First-principles data

compound; system; method; work function φ [eV]
CoSi2; slab model of the (110) surface, ca. 8 Å thick; DFT-LDA; 5.21